Computed values

Cs4BaSr3As4O12 in P3 | r2SCAN meta-GGA | calculated least direct gap: 3.65 eV